Calculated properties

Q: What does PBE give for a neutral Cl vacancy in Cs2AgCrCl6 (P-3m1) (30-atom cell, from the pure elements)?
A: The energy of formation is 2.10 eV.

Q: What does r²SCAN give for a neutral H interstitial in B2 HgLi (32-atom supercell, Hg-rich conditions) (remark: doubtful: it includes the strain energy of another functional's geometry)?
A: The energy of formation is 0.59 eV.

Q: What does MACE-MPA-0 (machine-learned potential) give for a neutral O vacancy (site 2 of 4) in LaO8Ta2Y (P2) (24-atom host supercell, chemical potentials taken from the elemental phases)?
A: The energy of formation is 6.37 eV.

Q: What does LDA give for a neutral Mo vacancy in MoNbSe4 (P-6m2) (24-atom host supercell, chemical potentials taken from the elemental phases) (remark: doubtful: it includes the strain energy of another functional's geometry)?
A: The energy of formation is 5.34 eV.

Task: estimate the PBEsol result for a neutral Sn vacancy in SnGe5Si2 (P3m1) (32-atom cell, from the pure elements).
Answer: energy of formation 1.48 eV

Q: What does LDA give for a neutral S vacancy (next to 3 In) in GaInS2 (R3m) (28-atom host supercell, chemical potentials taken from the elemental phases) (remark: doubtful: it includes the strain energy of another functional's geometry)?
A: The energy of formation is 2.12 eV.

Q: What does PBE+D3(BJ) give for a neutral Ag vacancy in Ag3Al (Pm-3m) (32-atom supercell, Al-rich conditions) (remark: doubtful: it includes the strain energy of another functional's geometry)?
A: The energy of formation is 1.16 eV.

Task: estimate the PBEsol result for a neutral C vacancy (site 2 of 3) in CNTi2 (Amm2) (24-atom host supercell, chemical potentials taken from the elemental phases).
Answer: energy of formation 0.78 eV